Q: What does PBE give for Ba2OCl2 [Ibam]?
A: The theoretical minimum direct energy gap is 3.286 eV.

Task: estimate the PBEsol result for beta-Si3N4 [P63/m] (+3.6% uniaxial strain along [1-100]).
Answer: direction-averaged hole mass mh (harmonic mean) 1.019 m_0, strain energy per atom 13.12 meV atom⁻¹ and uniaxial stress σ (positive in tension) 11.31 GPa

Task: estimate the PBEsol result for InLaN2 [P4/mmm].
Answer: formation energy per atom -0.5 eV atom⁻¹

Task: estimate the GFN1-xTB (tight binding) result for ordered Si3.5Ge1.5C2 [R3m] (under an applied pressure of 6 GPa).
Answer: density of states N(E) averaged over approximately EF ± 0.4 eV 0.221 states/eV per atom

Q: What does LDA give for Sn2Si6C5Ge3 [P3m1]?
A: The density of states N(E) averaged over approximately EF ± 0.4 eV is 0.170 states/eV per atom.

Q: What does PBEsol give for ordered PbGe0.5Si0.5 [R3m]?
A: The density of states N(E) averaged over approximately EF ± 0.2 eV is 0.123 states/eV per atom.

Task: estimate the TPSS result for ZrCoH2 [Cmmm].
Answer: density of states N(E) averaged over approximately EF ± 0.2 eV 0.479 states/eV per atom

Q: What does MACE-MPA-0 (machine-learned potential) give for α-HGaO2 [Pnma] (uniaxially strained by -0.75% along [010])?
A: The strain energy per atom is 0.355 meV atom⁻¹ and the uniaxial stress σ (positive in tension) is -1.786 GPa.

Q: What does PBE give for CdZn3S4 [P3m1]?
A: The mean atomic volume is 22 Å^3/atom.

Task: estimate the PBEsol result for Ge2In2STe4 [Cm] (under an applied pressure of 2 GPa).
Answer: mean atomic volume 26 Å^3/atom

Q: What does SevenNet-l3i5 (machine-learned potential) give for Ni3MnN [P4/mmm]?
A: The frequency of the lowest Γ-point optical mode (negative values denote imaginary frequencies) is -286.4 cm⁻¹.

Q: What does WC give for cubic GaMn3 [Fm-3m] (ferromagnetic order)?
A: The net spin moment is 0.8 μB per atom.
When GaMn3 (cubic D0_3, Fm-3m) is measured, the saturation moment per atom is 0.133 μB (film, 300 K, on V-buffered MgO, possible atomic disorder).